MoP(11-20) surface (P-6m2) (film 9.6 angstroms in thickness) was studied in LDA, where its electronic DOS in a window of about ±0.2 eV centered on the Fermi energy equals 0.925 states/eV per atom.
Within LDA, Hf2ZrScSi2Ge2 (Pm) (remark: doubtful: it includes the strain energy of another functional's geometry) is found to have an excess enthalpy over a mechanical mixture of Pmn21 HfZrSiGe and Pmn21 HfScSiGe of -0.174 meV per atom.